DFT results

compound; functional; remark; Allen-Feldman thermal conductivity at 100 K [W/mK]; Allen-Feldman thermal conductivity at 150 K [W/mK]; Allen-Feldman thermal conductivity at 200 K [W/mK]; Allen-Feldman thermal conductivity at 250 K [W/mK]; Allen-Feldman thermal conductivity at 400 K [W/mK]; Allen-Feldman thermal conductivity at 500 K [W/mK]
amorphous Se-Ge-As (25 at.% Ge and 10 at.% As, balance Se); r²SCAN+rVV10; "a learned potential made the glass; this method failed its lab check; its conductivities tend to be low"; 0.127; 0.136; 0.141; 0.143; 0.146; 0.146